KNa₂B₃O₆ (#9) / DFT (r2SCAN) / ΔE vs. competing phases: 16 meV per atom
KLiCdSe₂ (#156) / r2SCAN+rVV10 / ΔE vs. competing phases: -18 meV per atom